Calculated properties

NbAgGa$_2$ (P4/mmm, No. 123) was studied in DFT (r2SCAN), where its L* equals 73, its a* (CIELAB colour) equals -1, its CIELAB b* (+ yellow, − blue) equals -2 and its C* value in CIELAB color space equals 2.